Calculated properties

FeBrCl2 (Imma) was studied in r2SCAN+U+rVV10, where its mean spins with what they induce (Fe) equals 5 μB. Within DFT (r2SCAN), MgMnZrS4 (Imma) is found to have a mean spins with what they induce (Mn) of 5 μB. Within DFT (r2SCAN), NbVPd2 (P4/mmm) (remark: With all its spins parallel, the crystal lies 9.5 meV per spin above this order in r2SCAN, which is far more than in the model. So its spins don't follow the model, and none of these values can be relied on) is found to have a mean spins with what they induce (V) of 1.28 μB. Within r2SCAN+rVV10, AgSeS2O8 (C2/m) is found to have a mean spins with what they induce (Se) of 1 μB. LaTiSiO5 (C2/c) was studied in r2SCAN+U, where its mean spins with what they induce (Ti) equals 1 μB. Within r2SCAN+U+rVV10, Na5CrCl8 (Cmmm) is found to have a mean spins with what they induce (Cr) of 3 μB. La2NiInO6 (P21/c) was studied in r2SCAN+U, where its mean spins with what they induce (Ni) equals 1 μB. ZnVF6 (P-1) was studied in r2SCAN+U, where its mean spins with what they induce (V) equals 1 μB. Nd7VO4Se8 (Pbam) was studied in DFT (r2SCAN), where its mean spins with what they induce (V) equals 2 μB. Within DFT (r2SCAN), Ti6PdZn (Pm-3) (remark: With all its spins parallel, the crystal lies 6.2 meV per spin above this order in r2SCAN, which is far more than in the model. So its spins don't follow the model, and none of these values can be relied on) is found to have a mean spins with what they induce (Ti) of 0.57 μB. Within DFT (r2SCAN), Ba2SrRhO6 (C2/m) is found to have a mean spins with what they induce (Rh) of 2.9 μB. Within DFT (r2SCAN), CaCr4C4 (I4/m) is found to have a mean spins with what they induce (Cr) of 0.74 μB. chromium jarosite (KCr3(SO4)2(OH)6) was studied in r2SCAN+U, where its mean spins with what they induce (Cr) equals 3 μB. Within r2SCAN+U, CaMnTeO6 (P-31c) is found to have a mean spins with what they induce (Mn) of 3 μB. Within DFT (r2SCAN), CaFe2Al10 (Cmcm) is found to have a mean spins with what they induce (Fe) of 0.91 μB. Within r2SCAN+U, NaCo2InF8 (Cmmm) is found to have a mean spins with what they induce (Co) of 3 μB. C15 ZrCo2 (Fd-3m) was studied in DFT (r2SCAN), where its mean spins with what they induce (Co) equals 1.01 μB. V3Mn2Ru (P4/mmm) was studied in DFT (r2SCAN) (remark: may be wrong, to judge by measurements), where its mean spins with what they induce (Mn) equals 2.57 μB. RbCrUO6 (P21/c) was studied in r2SCAN+U, where its mean spins with what they induce (Cr) equals 1 μB. Within r2SCAN+U, MnIn2F8 (C2/m) is found to have a mean spins with what they induce (Mn) of 5 μB. Within DFT (r2SCAN), La4MnOSe6 (P63mc) is found to have a mean spins with what they induce (Mn) of 5 μB. MoO(PO4) (Pnma) was studied in r2SCAN+U, where its mean spins with what they induce (Mo) equals 1 μB. Rb2MnZr2Se6 (C2/m) was studied in r2SCAN+rVV10, where its mean spins with what they induce (Mn) equals 5 μB. Within DFT (r2SCAN), Cu2AsCl6 (C2/c) is found to have a mean spins with what they induce (Cu) of 0.50 μB. Within r2SCAN+U+rVV10, KTlMn2Br6 (C2/c) is found to have a mean spins with what they induce (Mn) of 5 μB. Ca2CoPoO6 (P21/c) was studied in r2SCAN+U, where its mean spins with what they induce (Co) equals 3 μB. Y2NiMnO6 (P21/c) was studied in r2SCAN+U, where its mean spins with what they induce (Ni) equals 2 μB and its mean spins with what they induce (Mn) equals 3 μB. EuSnBr4 (R-3m) was studied in r2SCAN+U, where its mean spins with what they induce (Eu) equals 6.97 μB. MnScF7 (P21) was studied in r2SCAN+U, where its mean spins with what they induce (Mn) equals 3 μB. Within DFT (r2SCAN), CaCoZnGa2 (P4/mmm) is found to have a mean spins with what they induce (Co) of 1.09 μB. FeSn2F6 (P21/c) was studied in r2SCAN+U, where its mean spins with what they induce (Fe) equals 4 μB. Within DFT (r2SCAN), BaScSn (P4/nmm) is found to have a mean spins with what they induce (Sc) of 0.89 μB.